Computed values

orthorhombic Al₂Bi₃In₂P (space group #25) by PBEsol => volume 31.3 Å³ per atom